We ran HSE06 ΔSCF on r2SCAN+rVV10 geometries on a surface Zr atom (bonded to 6 O, and to O of the adsorbate; 1.5 Å below the adsorbate-free surface's top heavy atom) beside intact adsorbed tBuCOOH on OH-terminated m-ZrO2(-111) (4.5 bridging OH nm⁻²) (adsorbed at a surface density of 0.75 × 10¹⁴ per cm²) (remark: its lab check passed, but had no case like this; at best metastable, as a reacted form is lower; less sure for a transition metal in a compound) and found that its EB(Zr 3d5/2) − EB(substrate Zr 3d5/2) is -0.11 eV.